DFT results

Compound, Case, Method, Remark, "⟨ICOHP⟩ before modification (intact back bonds to Ge and Si, surface Si receiving 2 added F) [eV]", Mean back-bond ICOHP after the modification step for surface silicon bearing 2 added F (intact bonds to germanium and silicon only) [eV]
"initially bare Si0.5Ge0.5(100), with buckled dimers (p(2×2)), after adsorbing 13.1 F per nm²", 1.23 nm² cell, r²SCAN+rVV10, "a rebuilt layer, which a real surface needn't reach; from a provisional projection; one random arrangement of the alloy", -5.60, -5.85